Simulation summary

| Formula | System | Method | Remark | O 1s BE shift (initial state only) vs. mean O BE of the defect-free film [eV] | Defect-induced initial-state shift in the O 1s binding energy of the same atom [eV] |
|---|---|---|---|---|---|
| amorphous Ga-Zn oxide (Ga:Zn = 2:1) | O atom (bonded to 2 Ga and 1 Zn; 3.85 Å from the defect) at an O vacancy (charge +2; the missing O was bonded to 2 Ga and 1 Zn; nearest metals Ga at 1.9 Å, Ga at 2.2 Å, Zn at 2.5 Å, Ga at 3.4 Å and Ga at 3.5 Å) | r²SCAN | not checked against measurements; a learned potential made the glass; without the cell's charged background, about 0.2 eV higher per unit of positive charge; with the core hole its sign may differ | 0.05 | 0.03 |
| amorphous oxide with a metal composition of In:Ga:Zn = 1:4:1 | O atom (bonded to 1 In, 1 Ga and 1 Zn; 3.54 Å from the defect) at an O vacancy holding one H (charge +1; as H on metal; the missing O was bonded to 1 In, 1 Ga and 1 Zn; nearest metals Ga at 2.1 Å, Zn at 2.1 Å, In at 2.7 Å, Ga at 2.7 Å and Zn at 3.1 Å) | r²SCAN | not checked against measurements; a learned potential made the glass; without the cell's charged background, about 0.2 eV higher per unit of positive charge; with the core hole its sign may differ | 0.10 | 0.12 |
| amorphous In-Ga mixed oxide with a molar In-to-Ga ratio of 1:5 | O atom (bonded to 1 In and 2 Ga; 3.99 Å from the defect) at an O vacancy (charge +2; the missing O was bonded to 1 In and 2 Ga; nearest metals In at 1.9 Å, Ga at 2.0 Å, Ga at 2.6 Å, Ga at 2.7 Å and In at 3.3 Å) | r²SCAN | not checked against measurements; a learned potential made the glass; includes a lasting rearrangement of the glass; without the cell's charged background, about 0.2 eV higher per unit of positive charge; with the core hole its sign may differ | -0.24 | 0.05 |